crystal; space group; functional; formation energy per atom [eV per atom]
Pb4HgF10; #166; DFT-r2SCAN; -2.37
CrMn3Pt12; #123; DFT-r2SCAN; -0.47
Sr5Mg2; #15; DFT-r2SCAN; 0.02
EuGdMg2; #123; DFT-r2SCAN; -0.09